Simulation summary

shorted Hf0.5Zr0.5O2 FeCAP (Pca21 phase, (001) orientation) with RuAl(110) on both sides, 8 cation planes thick, ordered alloy, CsCl-type RuAl strained to fit the film, abrupt single-domain model, polarization counted from cubic fluorite, with 1/2 N added for each outermost cation at its top interface, polarized toward the top interface, at the interface that the polarization points toward
functional: r2SCAN+rVV10
remark: not checked against measurements
largest outward offset of the film's O from its terminal cation layer: 1.41 Å

MFM capacitor at V = 0 (film: Pca21 ZrO2 (001), both electrodes: W (110)), 8 cation planes thick, bcc W strained to fit the film, abrupt single-domain model, polarization counted from cubic fluorite, with 1/2 O removed and 1/2 F added for each outermost cation at its top interface, polarized away from the top interface, at the interface that the polarization points away from
functional: r2SCAN+rVV10
remark: not checked against measurements
largest outward offset of the film's O from its terminal cation layer: 1.34 Å